First-principles data

Rb2Ce2ZnTe5 [Cmcm] | r2SCAN+rVV10 | volume 38.2 Å³ per atom
TaNbS4 [P-6m2] | r2SCAN+rVV10 | density 5.72 g/cm³ | states at Fermi level 0.651 per eV per atom